The etch step (*N)2(*NH)Si(OCH3) + HCl(g) → (*N)2(*NH)SiCl + CH3OH(g) (HCl replacing OCH3) on β-Si₃N₄(0001) with surface group densities of 6.0 nm⁻² for NH₂ and 6.0 nm⁻² for NH (simulation cell of 1.50 nm²) was studied in rev-vdW-DF2//r²SCAN+rVV10 (remark: not checked against measurements; a proton is already shared or passed in the adsorbed state), where its reactant adsorption energy (negative if bound) equals -1.01 eV.

Within HSE06 (partly with r²SCAN force constants) + T-matrix, a vacancy on the Al sublattice of alpha-aluminium oxide (q = -3) (remark: not checked against measurements; the defect's scattering is probably a little low; a charged defect's resonance can depend on the cell's size; the change in the bonds probably reaches beyond the atoms calculated; a lower structure may have been missed; this charge state may not be the stable one) is found to have a frequency of the lowest phonon-scattering resonance, sharp or broad, determined from scattering phase shifts of 7.3 THz.